Calculated properties

DFT-r2SCAN predicts that tetragonal Fe₂GaSi in P4/mmm has a Fe–Si nearest-neighbor distance of 2.36 angstrom and a Fe–Ga nearest-neighbor distance of 2.47 angstrom.
DFT-r2SCAN predicts that tetragonal Y₃Cu₂ in P4/mbm has a nearest-neighbour spacing d(Cu–Cu) of 2.41 angstrom and an Y–Cu nearest-neighbor distance of 2.83 angstrom.
DFT-r2SCAN predicts that monoclinic Ba₆NiAg₂ in P2₁/c has a Ba–Ni nearest-neighbor distance of 3.01 angstrom and a Ba–Ag nearest-neighbor distance of 3.42 angstrom.
DFT-r2SCAN gives orthorhombic AgCO₂N₃ in Pbcm a C–N nearest-neighbor distance of 1.16 angstrom, an O–N nearest-neighbor distance of 1.23 angstrom and an Ag–N nearest-neighbor distance of 2.13 angstrom.